Simulation summary

r²SCAN on HSE06 geometries gives the Fe–B complex (Fe_i–B_Si) in silicon (Si) (charge 0, spin 3/2, about C3v symmetry, nucleus: Si with 1 B at 2.13 Å, 3 Si at 2.37 to 2.47 Å and 1 Fe at 2.56 Å, 2.56 Å from the atom with the most spin, mean of 3 alike) (remark: the isotropic part lacks core polarization) a Fermi-contact hyperfine coupling a for silicon-29 of -3.26 MHz and a ²⁹Si dipolar hyperfine coupling T (A∥ = a_iso + 2T) of -1.38 MHz.